With GGA-PBEsol, we obtain for ordered RuGe0.125Si0.875 in Cm, no. 8 a mean distance from the Ru site to its 10 nearest neighbours of 2.639 Å.

Calculations on RuPd2NiSi4 in Pm, no. 6 with GGA-PBEsol yield a mean distance from the Ru site to its 10 nearest neighbours of 2.605 Å.

With GGA-PBEsol, we obtain for W2Ru2GeSi7 in Pm a mean distance from the Ru site to its 10 nearest neighbours of 2.614 Å.

Calculations on CoRuNi2Ge4 in Pm with GGA-PBEsol yield a mean distance from the Ru site to its 10 nearest neighbours of 2.620 Å.

Calculations on RuNi3Ge2Si2 in Pm, no. 6 with GGA-PBEsol yield a mean distance from the Ru site to its 10 nearest neighbours of 2.584 Å.

Calculations on RuNi3GeSi3 in Pm, no. 6 with GGA-PBEsol yield a mean distance from the Ru site to its 10 nearest neighbours of 2.563 Å.

Calculations on RuPdCo2Ge4 in Pm, no. 6 with GGA-PBE yield a mean distance from the Ru site to its 10 nearest neighbours of 2.670 Å.

Calculations on RuPd2NiGe4 in Pm, no. 6 with GGA-PBEsol yield a mean distance from the Ru site to its 10 nearest neighbours of 2.702 Å.

With GGA-PBE, we obtain for Pt2CoRuSi4 in Pm, no. 6 a mean distance from the Ru site to its 10 nearest neighbours of 2.657 Å.

Calculations on PdRu3GeSi3 in Pm with GGA-PBEsol yield a mean distance from the Ru site to its 10 nearest neighbours of 2.656 Å.